r²SCAN run on MnFe4Pt2Ni (Pm) finished: average volume per atom = 13.2 Å^3/atom